HSE06 predicts that a chromium-on-molybdenum substitution (CrMo) in Ir₃Mo (P6₃/mmc, no. 194) (1 out of 6) (remark: doubtful: it includes the strain energy of another functional's geometry) has a substitutional energy of 1.97 eV.

r²SCAN+D3(BJ) gives 1T-NbSe2 (P-3m1) a density of states N(E) averaged over approximately EF ± 0.4 eV of 0.523 states/eV per atom.

PBEsol gives AlCo₂Ir₂MgTi₂ (P4̄m2, no. 115) a density of states N(E) averaged over approximately EF ± 0.4 eV of 0.441 states/eV per atom, a spin polarization near the Fermi level of 41.25 % and a max. atomic spin moment ms of 0.585 Bohr magnetons.

r2SCAN gives the (101̄0) surface of As₂AuHf₆ (P6̄2m, no. 189) (thickness t = 6.4 Å) an average nearest-neighbor distance ⟨dNN⟩ of 2.787 Å, a slab thickness between the outermost nuclei of 4.775 Å and a minimum interatomic distance of 2.763 Å.

TASK predicts that the (010) surface of PbSnSTe (P21/m) (8.6 Å film) has an electron affinity of 2.79 eV.

HSE06 predicts that AgMg₄Pt₂ (R3̄m, no. 166) has a theoretical bandgap of 0.00 eV.

optPBE-vdW predicts that the (10-10) surface of U2Co3Si (P63/mmc) (8.7 Å film) has a total magnetic moment per atom of 0.22 Bohr magnetons per atom.

r²SCAN+D3(BJ)-ATM predicts that a carbon-on-nitrogen substitution (CN) (site 1 of 2) in CaN₂Si (Pna2₁, no. 33) (1 out of 16) has a substitutional energy of 4.18 eV.

r²SCAN+D3(BJ) predicts that an iodine-on-selenium substitution (ISe) (next to 3 Hf) in Hf₃Se₆Te₂Ti (P2/m, no. 10) (1 out of 24) has a substitutional energy of 0.43 eV.

r2SCAN predicts that the (100) surface of As₂BaLi₂ (I4/mmm, no. 139) (thickness t = 13.5 Å) has an electron affinity of 2.34 eV.

PBEsol gives Ti substituting for Mo in D019 MoCo3 (P63/mmc) (1 in 6) (remark: doubtful) a total spin magnetic moment of the cell of 0.972 Bohr magnetons.

PBEsol predicts that the (001) surface of Mo₄Sc₃ (I4/mmm, no. 139) (thickness t = 12.6 Å) has a density of states N(E) averaged over approximately EF ± 0.2 eV of 0.895 states/eV per atom.

r²SCAN+D3(BJ)-ATM predicts that the (001) surface of Lu₂O₅Ti (Cmcm, no. 63) (thickness t = 15.4 Å) has a γ_surf of 1.67 J/m².

PBEsol predicts that the (112̄0) surface of BeS₃Te₂Zn₄ (R3m, no. 160) (thickness t = 7.9 Å) has a γ_surf of 0.18 J/m².

r²SCAN+rVV10 gives Ir₃MgZr₂ (P4/mmm, no. 123) a density of states N(E) averaged over approximately EF ± 0.4 eV of 0.478 states/eV per atom.

LDA gives a 2D form of Ca₂I₆Mn (R3̄, no. 148) (number of layers: 2) an IP of 6.10 eV.